When NbNi4Al intermetallic (space group F-43m, no. 216) is calculated with PET-OMat-S (machine-learned potential), the B0 is 197 GPa.
We ran PBEsol on Sc2NiIn8 (space group P4/mmm) and found that its B0 is 73 GPa.